Computed values

## anatase TiO₂(001) hydroxylated to 4.7 terminal OH groups/nm², N atom (bonded to 2 N, and to Ti of the surface) of intact adsorbed benzotriazole, coverage 0.78 per nm²
r²SCAN+rVV10 results
remark: the real surface's full reconstruction is left out
min. N-N bond distance: 1.30 Å
longest N–N bond length: 1.34 Å
d(N–Ti_surf): 2.35 Å
height above the topmost non-hydrogen atom of the adsorbate-free surface: 0.6 Å